First-principles data

the elementary step acac* + NH3* -> Hacac* + NH2* on the Ru(0001) surface (Hacac: acetylacetone (enol), acac: acetylacetonate) was studied in rev-vdW-DF2, where its transition-state N–H bond length for the bond being broken equals 1.87 angstrom, its O···H distance in the TS geometry (bond making) equals 1.01 angstrom, its abs(ν_imag) at the TS, rigid slab equals 195 cm-1, its net QTAIM charge on the adsorbate in the transition state equals -1.07 e and its ZPE correction to Ea,fwd equals -0.08 eV.